Calculated properties

Q: What does PBEsol give for a baryte-type CsMnO4(001) slab (7.9 Å thin film)?
A: The ionization potential is 7.30 eV.

Task: estimate the PBEsol result for a slab model of the (111) surface of CeO2 (~9 Å thick).
Answer: ionization potential 6.32 eV

Q: What does LDA give for a sheet of ZrPtSSe3 (Cm) (2 layers) (remark: doubtful)?
A: The electron affinity is 5.03 eV.

Task: estimate the PBEsol result for a neutral Y antisite on the Ca site in Ca2YAu3 (Cmmm) (supercell of 24 atoms).
Answer: density of states within about 0.4 eV of the Fermi level 0.587 states/eV per atom

Task: estimate the BEEF-vdW result for a neutral Te antisite on the In site in Ba2InTe4 (P2_1/m) (supercell of 28 atoms) (remark: doubtful: the cells may differ in a second way, such as a distortion that only some of them made, so their differences needn't come from the stated change).
Answer: density of states within about 0.4 eV of the Fermi level 0.124 states/eV per atom

Task: estimate the r²SCAN+D3(BJ) result for SnPt2STe4Se (Cm).
Answer: density of states within about 0.4 eV of the Fermi level 0.207 states/eV per atom and energy of mixing from SnPt2SSe5 and SnPt2STe5 in the Cm structure -4.000 meV/atom

Q: What does r²SCAN+rVV10 give for LaZrPd2 (P4/mmm)?
A: The calculated band gap is 0.00 eV.

Task: estimate the HSE06 result for Ge replacing Si (4-fold site) in La2Pt4AlSi3 (C222) (1-in-9 replacement).
Answer: substitution energy 0.18 eV

Q: What does r²SCAN give for Pd replacing Cu in stannite Cu2ZnGeTe4 (1-in-10 replacement)?
A: The lattice constant a is 6.034 Å, the lattice constant c is 12.00 Å, the mean distance from the doped site to its 4 nearest neighbours is 2.603 Å and the change in volume per atom is 0.270 %.

Task: estimate the PBEsol result for a slab model of the (001) surface of Pd8Al (t ≈ 8 Å, outermost Al atoms replaced with In).
Answer: mean distance to the nearest neighbour 2.686 Å, height between the outermost atoms 6.176 Å and distance from a replaced site to the nearest atom of the rest of the film 2.754 Å

Task: estimate the r²SCAN+D3(BJ) result for La2AsBr2 (P-3m1).
Answer: density of states within about 0.4 eV of the Fermi level 0.341 states/eV per atom

Q: What does rev-vdW-DF2 give for Re replacing Nb in A15 Nb3Ir (1-in-24 replacement) (remark: doubtful: it includes the strain energy of another functional's geometry)?
A: The substitution energy is 0.50 eV.

Q: What does PET-OMAD-S (machine-learned potential) give for a RuPd5GeSi2(110) slab (Amm2) (3.5 Å thin film)?
A: The surface energy is 1.74 J/m².

Task: estimate the vdW-DF3-opt2 result for a neutral Sn interstitial in Sn8Ge7Si (P3m1) (supercell of 48 atoms).
Answer: density of states within about 0.4 eV of the Fermi level 0.199 states/eV per atom

Task: estimate the r²SCAN+SOC result for a WRu2Zn(110) slab (Fm-3m) (6.4 Å thin film) (remark: doubtful).
Answer: density of states within about 0.2 eV of the Fermi level 0.828 states/eV per atom

Q: What does HSE06 give for an InAlBi2(110) slab (I-42d) (7.0 Å thin film)?
A: The ionization potential is 4.59 eV.

Task: estimate the r²SCAN result for LiF2H (R-3m).
Answer: volume 8.2 Å³ per atom

Task: estimate the optB88-vdW result for the (110) surface of Hf2MnRh (P4/mmm) (8.9 Å film).
Answer: net moment 0.25 μB per atom

Task: estimate the optPBE-vdW result for a WCo2Ni(100) slab (I-4m2) (5.3 Å thin film).
Answer: calculated band gap 0.00 eV

Task: estimate the HSE06 result for a WTiC2(10-10) slab (P31m) (5.9 Å thin film) (remark: doubtful: it includes the strain energy of another functional's geometry).
Answer: surface energy 2.36 J/m²

Task: estimate the LDA result for a MgCo3Al2(110) slab (P4/mmm) (6.1 Å thin film).
Answer: work function 4.49 eV

Q: What does r²SCAN+rVV10 give for a Ti3W4(100) slab (Fmm2) (7.9 Å thin film)?
A: The work function is 3.90 eV.

Task: estimate the PBEsol result for a neutral Al antisite on the In site (site 3 of 4) in In2AlP2As (P3m1) (relative to the pure elements, supercell of 48 atoms).
Answer: defect formation energy -0.69 eV

Task: estimate the TM result for a neutral vacancy on the Hf sublattice (site 1 of 3) in Hf5In3 (Cmmm) (32-atom supercell, In-rich conditions) (remark: doubtful: it includes the strain energy of another functional's geometry).
Answer: defect formation energy 1.97 eV